First-principles data

r2SCAN predicts that UIr3B2 (#191) has a density of 17.1 g/cm³.
r²SCAN+rVV10 gives BiGaSe3 (#11) (remark: elastically unstable) a density of 5.72 g/cm³.
r2SCAN gives cesium indium diphosphate (#14) a density of 4.14 g/cm³.
r2SCAN gives CuHfF6 (#225) a density of 4.60 g/cm³.
r2SCAN predicts that SrAgAuSn2 (#119) has a density of 8.20 g/cm³.
r²SCAN+U gives Co3Sb4O6F6 (#146) a density of 5.31 g/cm³.
r2SCAN predicts that Y3FeCo8 (#166) has a density of 7.45 g/cm³.
r2SCAN predicts that Sc2Hf2O7 (#12) has a density of 5.82 g/cm³.
r2SCAN predicts that Ba2AgCuTe2F2 (#115) has a density of 6.36 g/cm³.
r2SCAN predicts that CsIn5S8 (#12) has a density of 4.68 g/cm³.
r²SCAN+rVV10 predicts that La2RhAgBi4 (#115) has a density of 10.1 g/cm³.
Experiment gives Ba(H2PO2)2 (phase not stated) a density of 2.9 g/cm³ (powder). r²SCAN+rVV10 gives Ba(H2PO2)2 (Ccce) (remark: elastically unstable) a density of 3.07 g/cm³.
r²SCAN+rVV10 predicts that GaSnSe3 (#36) has a density of 5.35 g/cm³.
r²SCAN+U gives Sr2MnTaO6 (#139) a density of 6.69 g/cm³.
r²SCAN+U gives BaWF7 (P21/m) a density of 5.81 g/cm³.
r2SCAN gives SrAuF6 (C2/m) a density of 5.81 g/cm³.